{"formula": "short-circuited V(001)/BaTiO3(001)/V(001) capacitor with a tetragonal P4mm film", "case": "17 cation planes thick, ending in BaO, bcc V strained to fit the film, started as one domain", "xc": "r2SCAN+rVV10", "remark": "not checked against measurements", "second in-plane principal strain ε2 of the electrode lattice-matched to the film (tension positive) [%]": -5.9, "upper principal value of the electrode's lattice-mismatch strain when fitted to the film (positive if stretched) [%]": -5.9}